Computed values

Compound; Space group; Case; Theory; Remark; Conduction-band effective mass [m₀]
PtSn2S5Se; P3m1, no. 156; -; DFT (LDA); -; 0.35
V4BiLiO12; P-1, no. 2; pressure: 5 GPa; LDA+U; doubtful; 2.22
β-TaNO; P21/c; +1.5% uniaxial strain along [100], other dimensions held; DFT (LDA); -; 0.87
MgZn3SSe3; Pm; -; DFT-r2SCAN; -; 0.16